Calculated properties

Na₃MnCPO₇ (space group P2₁/m); PBEsol; minimum distance from Mn to its nearest neighbors: 2.072 Å; longest center-to-vertex distance in the Mn coordination polyhedron: 2.370 Å
ScGa2AlO6 (space group R3); PBE (remark: without LO-TO splitting); ω_max(Γ): 656 1/cm